Crystal & Space group & System & Theory & Remark & Result \\
\hline
Al$_{2}$Cu$_{3}$Au$_{2}$ (001) & C2/m, monoclinic & 18.9 Å thick film & r²SCAN & - & surface energy γ 1.23 J/m^2 \\
CoIr$_{2}$W & Amm2, orthorhombic & W$_{\mathrm{Ir}}^{0}$ center (site 3 of 3), simulation box of 32 atoms & r²SCAN & doubtful & net μ$_{spin}$ per cell 9.53 μB \\
Heusler Co$_{2}$MnSb & - & - & PBEsol & - & magnetic moment per atom 1.48 μ_B/atom \\
ordered Si$_{0.25}$Ge$_{0.75}$S & C2, monoclinic & - & r²SCAN+D3(BJ) & - & E$_{f}$ -0.36 eV per atom \\
TaRbP$_{2}$O$_{8}$ & C2/m, monoclinic & V$_{\mathrm{O}}^{0}$ center (site 1 of 3), 36-atom cell, chemical potentials of the pure elements & PBEsol & - & energy of formation 4.77 eV \\
Sb$_{2}$AsS$_{2}$ & C2/m, monoclinic & Al$_{\mathrm{S}}$ center (3-fold site), Al doping level: 5% & HSE06+D3(BJ) & - & D(E) averaged from about 0.4 eV below to about 0.4 eV above E$_{F}$ 0.102 states/eV per atom \\
CoB (110) & Pnma, orthorhombic & 3.9 Å thick film & PBEsol & - & surface energy γ 3.07 J/m^2 \\
CaSn2O3 & Pnma & sheet, 1 layer & rVV10 & - & E$_{f}$ -1.94 eV per atom \\
MgScTiS4 & Imma & neutral Mg vacancy, 28-atom cell & HISS & - & net μ$_{spin}$ per cell 2 μB; maximum site-projected spin moment 0.504 μB \\
CdPbOCl$_{2}$ (010) & P2$_{1}$/c, monoclinic & 12.0 Å thick film & SevenNet-0 (machine-learned potential) & - & surface energy γ 0.13 J/m^2 \\
SnZnY$_{2}$ (001) & P2$_{1}$/m, monoclinic & 7.9 Å thick film & r²SCAN & - & vacuum work function 2.64 eV \\
Ga$_{4}$FeSr & Pmma, orthorhombic & Ge$_{\mathrm{Ga}}$ center (4-fold site), 1 in every 16 substituted & r²SCAN & - & lattice parameter a 7.744 Å; b 3.985 Å; c 7.427 Å; relative change in mean atomic volume 0.246 % \\